Computed values

r2SCAN meta-GGA run on trigonal RbK3Na2As2 in P3m1, -1% strain applied along the [11-20] axis finished: calculated smallest direct gap = 0.573 eV
DFT (PBEsol) run on MnSnO3 in R-3, on the lattice of MgSnO3 (remark: without LO-TO splitting) finished: highest Γ-point phonon frequency = 606 cm⁻¹